Task: estimate the r²SCAN+rVV10 with HSE06 band edges result for a Cr-for-As substitution in As2 O6 S1 in P21212 (optimal growth conditions for forming the defect).
Answer: defect formation energy of the +2 charge state for E_F at the valence band edge 0.93 eV

Task: estimate the r²SCAN with HSE06 band edges result for La on Ba's site in BaGeO3 in P212121 (in the growth that favours it most).
Answer: defect formation energy of the +1 charge state for E_F at the valence band edge -2.81 eV and defect formation energy of the -1 charge state for E_F at the valence band edge 6.18 eV

Task: estimate the r²SCAN with HSE06 band edges result for a Ti-for-Nb substitution in 1:2 ordered perovskite Ba3MgNb2O9 (optimal growth conditions for forming the defect).
Answer: defect formation energy of the 0 charge state for E_F at the valence band edge 1.01 eV and defect formation energy of the -1 charge state for E_F at the valence band edge 1.98 eV

Q: What does r²SCAN+rVV10 with HSE06 band edges give for a Mn-for-Mg substitution in In1 Li1 Mg2 Se4 in Pmn21 (optimal growth conditions for forming the defect)?
A: The defect formation energy of the +3 charge state for E_F at the valence band edge is 0.56 eV, the defect formation energy of the +2 charge state for E_F at the valence band edge is -0.06 eV, the defect formation energy of the +1 charge state for E_F at the valence band edge is -0.28 eV and the defect formation energy of the 0 charge state for E_F at the valence band edge is 0.07 eV.

Task: estimate the r²SCAN with HSE06 band edges result for a Nb-for-Zr substitution in B6 Ba7 O18 Zr1 in R-3 (optimal growth conditions for forming the defect) (remark: further charges may be stable).
Answer: defect formation energy of the +1 charge state for E_F at the valence band edge -3.20 eV, defect formation energy of the 0 charge state for E_F at the valence band edge 0.26 eV and defect formation energy of the -1 charge state for E_F at the valence band edge 4.47 eV

Task: estimate the r²SCAN with HSE06 band edges result for a Nb-for-Ti substitution in Ga4 O8 Ti1 in C2/m (optimal growth conditions for forming the defect) (remark: further charges may be stable).
Answer: defect formation energy of the +1 charge state for E_F at the valence band edge -3.36 eV, defect formation energy of the 0 charge state for E_F at the valence band edge 0.07 eV and defect formation energy of the -1 charge state for E_F at the valence band edge 4.58 eV

Task: estimate the r²SCAN+rVV10 with HSE06 band edges result for a native Pd interstitial in O3 Pd1 Se1 in P21/m (assuming phase equilibrium with the bulk decomposition products).
Answer: defect formation energy of the -2 charge state for E_F at the valence band edge 7.07 eV

Q: What does r²SCAN+rVV10 with HSE06 band edges give for Cl on O's site in Bi3O2S3 in I4/mmm (in the growth that favours it most) (remark: further charges may be stable)?
A: The defect formation energy of the +1 charge state for E_F at the valence band edge is 1.25 eV.

Task: estimate the r²SCAN with HSE06 band edges result for a native Al interstitial in zinc-blende AlAs (optimal growth conditions for forming the defect).
Answer: defect formation energy of the +3 charge state for E_F at the valence band edge 0.18 eV, defect formation energy of the +2 charge state for E_F at the valence band edge 1.06 eV and defect formation energy of the +1 charge state for E_F at the valence band edge 1.90 eV

Task: estimate the r²SCAN with HSE06 band edges result for Bi on the Ba site in monoclinic Ba2BiTaO6 (optimal growth conditions for forming the defect) (remark: further charges may be stable; The perfect crystal gains by a distortion that a defect or a carrier set off in another calculation, so it is probably unstable at 0 K, and these numbers are for the undistorted form).
Answer: defect formation energy of the +1 charge state for E_F at the valence band edge -0.23 eV

Q: What does r²SCAN with HSE06 band edges give for a missing Ge atom in cubic In2Ge2O7 (optimal growth conditions for forming the defect)?
A: The defect formation energy of the +4 charge state for E_F at the valence band edge is 1.43 eV.

Task: estimate the r²SCAN with HSE06 band edges result for a Nb-for-Ti substitution in Ruddlesden-Popper Sr2TiO4 in I4/mmm (optimal growth conditions for forming the defect) (remark: further charges may be stable; Its formation energy is below zero at every Fermi level, so either the crystal takes up this defect in bulk, or a competing phase that would limit it isn't listed).
Answer: defect formation energy of the +1 charge state for E_F at the valence band edge -3.62 eV and defect formation energy of the 0 charge state for E_F at the valence band edge -0.11 eV